With r2SCAN+rVV10, we obtain for a surface Ir atom (bonded to 9 Ir, and to Sn of the adsorbate; level with the adsorbate-free surface's top heavy atom; one of 2 alike) beside intact adsorbed Sn(NMe2)4 on Ir(111) (clean surface) (coverage 0.98 per nm²) (remark: partly dissociated, with a bond stretched by over 18%; at best metastable, as a reacted form is lower) a min. Ir-Ir bond distance of 2.69 Å, a length of the longest iridium–iridium bond of 2.76 Å and a r(Ir_surf–Sn_ads) of 2.77 Å.